Simulation summary

## 4H-carborundum, Hg<sub>Si</sub>, 4H polytype, charge +1, spin 3/2, on the hexagonal site of Si, about C3v symmetry, nucleus: Si with 4 C at 1.86 to 1.88 Å, 1.86 Å from the atom with the most spin, mean of 3 alike, the higher in isotropic coupling's size of 2 such
r²SCAN on HSE06 geometries results
remark: the isotropic part lacks core polarization
isotropic ²⁹Si hyperfine coupling a: 5.71 MHz
axial ²⁹Si hyperfine coupling b (A∥ = a + 2b): -0.35 MHz